{"compound": "quartz (SiO2)", "space_group": "P3221", "system": "vacancy-hydrogen pair (v_{Si}–H_{i}), charge +1, spin 1, about C1 symmetry, nucleus: Si with 4 O at 1.57 to 1.80 Å, part of the defect, 3.48 Å from the atom with the most spin", "method": "r²SCAN on HSE06 geometries", "remark": "the isotropic part lacks core polarization", "²⁹Si Fermi contact term [MHz]": 0.04, "anisotropic HF interaction constant b for ²⁹Si (defined by A∥ = a + 2b) [MHz]": -0.44}
{"compound": "reaction Mo(PhMe)2(g) + 28 N2O(g) → Mo(s) + 14 CO2(g) + 8 H2(g) + 28 N2(g)", "method": "ωB97M(2) with measured sublimation enthalpies", "remark": "the same calculation in ωB97M-V missed its lab check", "ΔH_rxn(298 K) [eV]": -83.01}
{"compound": "(Mg_Al, V_N) defect pair at the 180° domain wall parallel to (10-10) in hexagonal wurtzite AlN", "system": "IDB* zigzag inversion boundary, net charge +2 on the defect, crystal coordinates (0.333, 0.667, 0) and (-0.333, 0.333, 0) in the non-polar parent cell, defect density on the wall 1 per 93 Å², wall moving as a whole flat front", "method": "PBEsol on r²SCAN+rVV10 geometries", "remark": "not checked against measurements; uncorrected for its images' field, which can attract the wall", "largest overall uphill energy for the domain wall to get past the defect, easier of the two directions [eV]": 3.433, "maximum cumulative energy rise as the domain wall passes the defect, harder direction [eV]": 3.684}
{"compound": "interstitial H near the interface of SiO2 on the polar faces of 4H-SiC (model 3)", "system": "5.0 Å into the 4H-SiC from interface 1, the Si face, (0001), of 4H-SiC against SiO2, bonded to 1 C + 1 Si at charge +1, bonded to 4 Si at charge -1", "method": "TASK", "remark": "one site in one model; shallow levels aren't counted; its depth differs with its charge", "favored charge state with the Fermi energy at the 4H-SiC VBM [e]": 1, "stable charge state at the CBM of 4H-SiC [e]": -1}